Benchmark for 6H-ZnS

Lattice constant c: experiment: 18.72 Å (6H); 18.71 Å (6H); 18.73 Å (6H) | calculated: LDA 18.38 Å; PBE 18.87 Å; r2SCAN 18.69 Å; HSE06 18.8 Å; PBEsol 18.58 Å
Lattice constant a: experiment: 3.82 Å (6H); 3.813 Å (6H) | calculated: LDA 3.743 Å; r2SCAN 3.809 Å; PBEsol 3.787 Å; PBE 3.847 Å; HSE06 3.833 Å
Band gap: experiment: 3.84 eV (6H) | calculated: PBE+D4 2.21 eV; r²SCAN0 4.31 eV; r²SCAN+D3(BJ)-ATM 2.59 eV; PBEsol 2.11 eV; PBEsol+D3 2.47 eV; r²SCANh 3.42 eV; HSE06 3.34 eV; vdW-DF 2.03 eV; PBE 2.04 eV; LDA+SOC 1.97 eV; GW (G₀W₀@r²SCAN) 3.69 eV; r2SCAN 2.73 eV; rVV10 1.82 eV; LDA 2.08 eV
Density: experiment: 4.099 g/cm³ (6H) | calculated: r2SCAN 4.134 g/cm³; LDA 4.332 g/cm³; HSE06 4.061 g/cm³; PBE 4.011 g/cm³; PBEsol 4.205 g/cm³